Computed values

Task: estimate the r2SCAN result for LaAl3Sn2O8 (space group Pn-3m).
Answer: modulus of rigidity (G) 44 GPa and Young's modulus (Y) 115 GPa

Q: What does r2SCAN give for monoclinic Mg2Pt3O8 (space group C2/m)?
A: The modulus of rigidity (G) is 53 GPa and the Young's modulus (Y) is 141 GPa.

Q: What does r2SCAN give for rhombohedral LiNi6O7 (space group R-3)?
A: The modulus of rigidity (G) is 93 GPa and the Young's modulus (Y) is 242 GPa.

Q: What does r2SCAN give for monoclinic VO2F (vanadium dioxyfluoride) (space group Cc)?
A: The modulus of rigidity (G) is 42.4 GPa and the Young's modulus (Y) is 87.9 GPa.